| Crystal | Symmetry | Theory | Result |
|---|---|---|---|
| monoclinic PaTl$_{2}$Te$_{3}$ | C2/m | r²SCAN+rVV10 | electron m* (∥ a) 4.4 mₑ; conduction-band effective mass normal to the (001) plane 7.5 mₑ; electron m* (∥ b) 9.2 mₑ |
| triclinic Bi$_{2}$K$_{4}$O$_{5}$ | P-1 | DFT-r2SCAN | effective mass of electrons at an angle of 18° to [111] 1.1 mₑ; electron effective mass m$_{e}$* at 17° from a 2.0 mₑ; effective mass of electrons at an angle of 14° to [1−11] 3.7 mₑ |
| orthorhombic NbAgK$_{2}$S$_{4}$ | Fddd | r²SCAN+rVV10 | electron m* (∥ a) 1.9 mₑ; electron m* (∥ b) 3.0 mₑ; m$_{e}$* along c 3.3 mₑ |
| hexagonal NiFrBr$_{3}$ | P6$_{3}$/mmc | r²SCAN+U+rVV10 | m$_{e}$* in the ab plane 6.5 mₑ; m$_{e}$* along c 14 mₑ |
| monoclinic ZnSr$_{2}$SbAs | P2$_{1}$/m | r²SCAN+rVV10 | electron m* (∥ b) 0.49 mₑ; electron effective mass at 5° from the normal to the bc plane 0.53 mₑ; effective electron mass at 5° to the c direction 1.1 mₑ |
| trigonal ErPbCsCl$_{6}$ | P312 | r²SCAN+rVV10 | m$_{e}$* in the ab plane 2.5 mₑ; m$_{e}$* along c 3.1 mₑ |
| tetragonal AuFr$_{2}$Cl$_{5}$ | I4mm | r²SCAN+rVV10 | m$_{e}$* in the ab plane 2.0 mₑ |
| tetragonal MnCd$_{4}$SeS$_{4}$ | I-4 | r²SCAN+rVV10 | m$_{e}$* in the ab plane 0.20 mₑ; m$_{e}$* along c 0.21 mₑ |